Calculated properties

G0W0@ωB97X-D3(BJ)//ωB97X-D3(BJ) predicts that gaseous InMe3(thf) (name: trimethyl(tetrahydrofuran)indium) (remark: not checked against measurements) has a binding energy of occupied level 2 (counted from the highest, with levels of like energy grouped) of 10.8 eV, a binding energy of occupied level 3 (counted from the highest, with levels of like energy grouped) of 11.8 eV, a binding energy of occupied level 4 (counted from the highest, with levels of like energy grouped) of 12.5 eV, a binding energy of occupied level 5 (counted from the highest, with levels of like energy grouped) of 12.8 eV, a binding energy of occupied level 6 (counted from the highest, with levels of like energy grouped) of 13.0 eV and a binding energy of occupied level 7 (counted from the highest, with levels of like energy grouped) of 13.2 eV.
G0W0@ωB97X-D3(BJ)//ωB97X-D3(BJ) gives gaseous CH4 (name: methane) (remark: not checked against measurements) a binding energy of occupied level 2 (counted from the highest, with levels of like energy grouped) of 23.2 eV.
G0W0@ωB97X-D3(BJ)//ωB97X-D3(BJ) gives gaseous SbOBr (name: bromooxoantimony) (remark: not checked against measurements) a binding energy of occupied level 2 (counted from the highest, with levels of like energy grouped) of 10.8 eV, a binding energy of occupied level 3 (counted from the highest, with levels of like energy grouped) of 11.9 eV, a binding energy of occupied level 4 (counted from the highest, with levels of like energy grouped) of 12.1 eV, a binding energy of occupied level 5 (counted from the highest, with levels of like energy grouped) of 12.9 eV, a binding energy of occupied level 6 (counted from the highest, with levels of like energy grouped) of 17.3 eV and a binding energy of occupied level 7 (counted from the highest, with levels of like energy grouped) of 24.3 eV.
G0W0@ωB97X-D3(BJ)//ωB97X-D3(BJ) predicts that gaseous PbI2 (name: lead diiodide) (remark: not checked against measurements) has a binding energy of occupied level 2 (counted from the highest, with levels of like energy grouped) of 9.5 eV, a binding energy of occupied level 3 (counted from the highest, with levels of like energy grouped) of 10.0 eV, a binding energy of occupied level 4 (counted from the highest, with levels of like energy grouped) of 10.4 eV, a binding energy of occupied level 5 (counted from the highest, with levels of like energy grouped) of 10.9 eV, a binding energy of occupied level 6 (counted from the highest, with levels of like energy grouped) of 16.2 eV and a binding energy of occupied level 7 (counted from the highest, with levels of like energy grouped) of 20.5 eV.
G0W0@ωB97X-D3(BJ)//ωB97X-D3(BJ) predicts that gaseous AlMe3(PH3) (name: trimethyl(phosphine)aluminium) (remark: not checked against measurements) has a binding energy of occupied level 2 (counted from the highest, with levels of like energy grouped) of 10.7 eV, a binding energy of occupied level 3 (counted from the highest, with levels of like energy grouped) of 13.0 eV, a binding energy of occupied level 4 (counted from the highest, with levels of like energy grouped) of 13.3 eV, a binding energy of occupied level 5 (counted from the highest, with levels of like energy grouped) of 13.7 eV, a binding energy of occupied level 6 (counted from the highest, with levels of like energy grouped) of 15.0 eV and a binding energy of occupied level 7 (counted from the highest, with levels of like energy grouped) of 21.2 eV.
G0W0@ωB97X-D3(BJ)//ωB97X-D3(BJ) predicts that gaseous TeCl(NHtBu) (name: (tert-butylamido)chlorotellurium) (remark: not checked against measurements) has a binding energy of occupied level 2 (counted from the highest, with levels of like energy grouped) of 9.6 eV, a binding energy of occupied level 3 (counted from the highest, with levels of like energy grouped) of 10.9 eV, a binding energy of occupied level 4 (counted from the highest, with levels of like energy grouped) of 11.6 eV, a binding energy of occupied level 5 (counted from the highest, with levels of like energy grouped) of 11.9 eV, a binding energy of occupied level 6 (counted from the highest, with levels of like energy grouped) of 12.2 eV and a binding energy of occupied level 7 (counted from the highest, with levels of like energy grouped) of 12.6 eV.
G0W0@ωB97X-D3(BJ)//ωB97X-D3(BJ) gives gaseous In(C5Me5) (name: (pentamethylcyclopentadienyl)indium) (remark: not checked against measurements) a binding energy of occupied level 2 (counted from the highest, with levels of like energy grouped) of 8.4 eV, a binding energy of occupied level 3 (counted from the highest, with levels of like energy grouped) of 11.4 eV, a binding energy of occupied level 4 (counted from the highest, with levels of like energy grouped) of 12.3 eV, a binding energy of occupied level 5 (counted from the highest, with levels of like energy grouped) of 12.3 eV, a binding energy of occupied level 6 (counted from the highest, with levels of like energy grouped) of 13.2 eV and a binding energy of occupied level 7 (counted from the highest, with levels of like energy grouped) of 13.8 eV.
G0W0@ωB97X-D3(BJ)//ωB97X-D3(BJ) predicts that gaseous AlMe3 (name: trimethylaluminium (TMA)) (remark: not checked against measurements) has a binding energy of occupied level 2 (counted from the highest, with levels of like energy grouped) of 13.3 eV, a binding energy of occupied level 3 (counted from the highest, with levels of like energy grouped) of 13.5 eV, a binding energy of occupied level 4 (counted from the highest, with levels of like energy grouped) of 13.9 eV and a binding energy of occupied level 5 (counted from the highest, with levels of like energy grouped) of 21.8 eV.
G0W0@ωB97X-D3(BJ)//ωB97X-D3(BJ) predicts that gaseous TeI4 (name: tellurium tetraiodide) (remark: not checked against measurements) has a binding energy of occupied level 2 (counted from the highest, with levels of like energy grouped) of 9.1 eV, a binding energy of occupied level 3 (counted from the highest, with levels of like energy grouped) of 9.3 eV, a binding energy of occupied level 4 (counted from the highest, with levels of like energy grouped) of 10.4 eV, a binding energy of occupied level 5 (counted from the highest, with levels of like energy grouped) of 10.6 eV, a binding energy of occupied level 6 (counted from the highest, with levels of like energy grouped) of 10.8 eV and a binding energy of occupied level 7 (counted from the highest, with levels of like energy grouped) of 11.1 eV.
G0W0@ωB97X-D3(BJ)//ωB97X-D3(BJ) gives gaseous ZnMe(tBu) (name: (tert-butyl)(methyl)zinc) (remark: not checked against measurements) a binding energy of occupied level 2 (counted from the highest, with levels of like energy grouped) of 10.8 eV, a binding energy of occupied level 3 (counted from the highest, with levels of like energy grouped) of 11.5 eV, a binding energy of occupied level 4 (counted from the highest, with levels of like energy grouped) of 13.0 eV, a binding energy of occupied level 5 (counted from the highest, with levels of like energy grouped) of 13.3 eV, a binding energy of occupied level 6 (counted from the highest, with levels of like energy grouped) of 13.5 eV and a binding energy of occupied level 7 (counted from the highest, with levels of like energy grouped) of 14.8 eV.
G0W0@ωB97X-D3(BJ)//ωB97X-D3(BJ) gives gaseous GaF2I (name: difluoroiodogallium) (remark: not checked against measurements) a binding energy of occupied level 2 (counted from the highest, with levels of like energy grouped) of 12.8 eV, a binding energy of occupied level 3 (counted from the highest, with levels of like energy grouped) of 14.6 eV, a binding energy of occupied level 4 (counted from the highest, with levels of like energy grouped) of 15.2 eV, a binding energy of occupied level 5 (counted from the highest, with levels of like energy grouped) of 15.6 eV, a binding energy of occupied level 6 (counted from the highest, with levels of like energy grouped) of 17.3 eV and a binding energy of occupied level 7 (counted from the highest, with levels of like energy grouped) of 22.2 eV.
G0W0@ωB97X-D3(BJ)//ωB97X-D3(BJ) gives gaseous AlH2Me (name: dihydrido(methyl)aluminium) (remark: not checked against measurements) a binding energy of occupied level 2 (counted from the highest, with levels of like energy grouped) of 11.2 eV, a binding energy of occupied level 3 (counted from the highest, with levels of like energy grouped) of 14.2 eV, a binding energy of occupied level 4 (counted from the highest, with levels of like energy grouped) of 14.4 eV and a binding energy of occupied level 5 (counted from the highest, with levels of like energy grouped) of 22.2 eV.